Computed values

Task: estimate the r²SCAN+rVV10 result for Li$_{2}$CdSnTe$_{4}$ in I$\bar{4}$, no. 82.
Answer: formation energy -0.64 eV/atom

Task: estimate the r²SCAN+rVV10 result for RbNaP2O6 in P1.
Answer: formation energy -2.44 eV/atom